First-principles data

| Crystal | Case | Functional | Remark | ¹⁷O quadrupole coupling constant (C_Q) [MHz] |
|---|---|---|---|---|
| amorphous InGaZnO4 | O atom (bonded to 2 Ga and 1 Zn at 1.84 to 1.98 Å) (the lower in coupling of 2 such), defect-free, quenched sample 7 | HSE06 on r²SCAN geometries | such values missed their lab check; a learned potential made the glass; the sign means little, as η is near 1 | 5.23 |